Simulation summary

FrRbK2Br2Cl2 (P2/m) by WC (remark: doubtful: it includes the strain energy of another functional's geometry) → FrRbK2Cl4–FrRbK2Br4 mixing energy (P2/m endmembers as reference) 4.769 meV/atom